Crystal  System  Theory  Mean bond length d_Be–As from the defect Be to its 3 nearest As atoms (64-atom host supercell, 1×1×1 k-mesh) [angstrom]  Total spin magnetic moment [μB]
gallium monoarsenide (GaAs)  pair made of a Be-on-Ga substitution and a Ga-on-As antisite, defect charge -1, point group C3v  r2SCAN  2.215  0